DFT results

Calculations on GaN (hexagonal, P63mc) with 2.78% Ti occupancy on the Ga site (1.2×10²¹ cm⁻³) (neutral dopant array, unrelaxed cell (undoped r2SCAN lattice), site symmetry m, SOC off) with r²SCAN (remark: not checked against measurements; another form is close in energy, and other methods may prefer it; dopant states pin the Fermi level, so the carrier count is an estimate) yield an atom-projected weight of Ti at the conduction band edge E_C of 0.4 % and an E_c(minority spin) − E_c(majority spin) of 0.008 eV.